Simulation summary

According to DFT (r2SCAN), an ordered alloy with Ge on 1 of 32 Si sites in Si (Fd-3m) (neutral Si31Ge cell of symmetry I-43m) (remark: good to about 1 Å³) has a volume change per Ge atom relative to the pure host of 2.2 Å^3.